Computed values

ωB97M-V/SMD//B3LYP-D4 with no outer waters run on monocation [Co(C₃H₄N₂)₂(OH)(H₂O)₂]⁺ in water solution, trigonal bipyramidal, quartet, ligand bound by 2 ring N, protonated at ring N ×2; ligand, in any protonation state: imidazole finished: lowest Wiberg bond order from Co to the ligand's ring N = 0.24, highest Wiberg bond order from Co to the ligand's ring N = 0.25, Wiberg bond order from Co to hydroxide = 0.38, lowest Wiberg bond order from Co to water = 0.09, highest Wiberg bond order from Co to water = 0.13